Simulation summary

crystal, space group, system, theory, density of states within about 0.4 eV of the Fermi energy [states/eV per atom]
Y5Sc3, #99, "neutral Sc-site vacancy (V_Sc) (next to 4 Sc and 8 Y), 32-atom host supercell", PBEsol, 1.679